r²SCAN+rVV10 run on amorphous SiO2 with 4.1 OH per nm², band of the rock of CH3 bonded to N (mixed with the rock of CH3 bonded to C; the higher in wavenumber of 2 such; 2 modes per cell) at the reacting site before the step (O)2Hf(NEtMe)2* + H2O → (O)2Hf(NEtMe)(OH)* + HNEtMe (earlier: Hf(NEtMe)4 binds at O-H and loses NEtMe as HNEtMe, then the grafted group loses NEtMe as HNEtMe to another O-H), 1.5 nm² cell (remark: not checked against measurements; one small patch, and a learned potential made the glass) finished: out-of-plane IR intensity per cell = 31 km/mol